Calculated properties

La2Pt5Si2 in P4/mmm
functional: DFT (PBEsol)
B0: 143 GPa

Ga1 In1 P2 in P3m1
functional: r2SCAN meta-GGA
cell volume per atom: 23 Å3/atom

Bi1 Br6 Cs1 Sn1 in P-31m
functional: PET-OMAD-S+D3(BJ) (machine-learned potential)
Voigt–Reuss–Hill shear modulus: 1.83 GPa
Young's modulus (Voigt–Reuss–Hill average): 5.22 GPa
highest Gamma-point phonon wavenumber of the calculated cell: 185.5 cm-1
ΔE relative to the P312 configuration: 36.95 meV atom⁻¹
isotropic Poisson ratio (VRH): 0.427
aggregate compressional wave velocity VP: 1.735 km/s

C5H6N2O5 in P-1, biaxially strained by +1.2% in the (001) plane
functional: r2SCAN+D3(BJ)
harmonic mean of the directional hole effective masses: 2.193 mₑ
strain-induced change in total energy: 0.217 meV atom⁻¹
average in-plane stress (σxx + σyy)/2 (tensile > 0): 0.350 GPa